Simulation summary

TASK predicts that an O vacancy near the interface of HfO2/SiO2 on Si(001) (interface 2: first SiO2/HfO2 interface, depth in amorphous HfO2: 2.7 Å, nearest neighbors of site: 3 Hf) (remark: one site in one model; the same calculation in HSE06 missed its lab check) has an energy of the +1/0 charge transition level above the valence-band maximum of silicon of 0.68 eV.
r2SCAN gives a Si dangling bond (backed by two Si and one O) near the interface of SiO2 on Si(001) under 1.5% biaxial tension (0.8 Å on the silicon side of interface no. 2) (remark: one site in one model; the same calculation in HSE06 failed its lab check) an energy of the +1/0 charge transition level above the valence-band maximum of silicon of 0.17 eV.
HISS predicts that V_N defect in the interface region of Si3N4 on Si(001) (a-Si3N4 side, 0.2 Å from interface 2, site with 3 Si nearest neighbors) (remark: one site in one model; a metastable level in HSE06; a nearby site is lower; a lower state of another sort isn't counted; the same calculation in HSE06 missed its lab check) has an energy of the +2/+1 charge transition level above the valence-band maximum of silicon of 0.21 eV.
HSE06 predicts that V_O defect in the interface region of HfO2 on Si(001) (in amorphous HfO2, 6.5 Å from interface 1 (HfO2 on the top Si(001) surface), site bonded to 3 Hf) (remark: one site in one model; a lower structure may be missing; this method missed its lab check) has an energy of the +2/+1 charge transition level above the valence-band maximum of silicon of 0.87 eV, an EC − Et (+2/+1, Si) of 0.26 eV, an Et − Ev (+2/+1), a-HfO2 of 3.26 eV and a separation between the amorphous HfO2 conduction-band edge and the +2/+1 trap level, EC − Et of 2.29 eV.
HSE06 gives a Si dangling bond (backed by two N and one O) near the interface of Si4O5N2 on Si(001) (1.9 Å into the amorphous Si4O5N2 from interface 1) (remark: one site in one model; one charge is only metastable; this method missed its lab check) an energy of the 0/-1 charge transition level above the valence-band maximum of silicon of 1.59 eV, an EC − Et (0/-1, Si) of -0.47 eV, an Et − Ev (0/-1), a-Si4O5N2 of 4.03 eV and a separation between the amorphous Si4O5N2 conduction-band edge and the 0/-1 trap level, EC − Et of 1.98 eV.
HSE06 gives a near-interface Si dangling bond backed by three Si, Si2N2O on Si(001) (1.0 Å on the silicon side of interface no. 2) (remark: one site in one model; one charge is only metastable; this method failed its lab check) an energy of the +1/0 charge transition level above the valence-band maximum of silicon of -0.02 eV.
HISS gives interstitial H near the interface of Hf0.5Zr0.5O2/SiO2 on Si(001) (4.8 Å into the amorphous Hf0.5Zr0.5O2 from interface 2, the first interface of SiO2 with Hf0.5Zr0.5O2, bonded to 1 O at charge +1, bonded to 1 Hf + 2 Zr at charge -1) (remark: one site in one model; a metastable level in HSE06; the H stays a proton, with its electrons on the stack's own atoms; the same calculation in HSE06 missed its lab check) an energy of the +1/0 charge transition level above the valence-band maximum of silicon of 1.41 eV.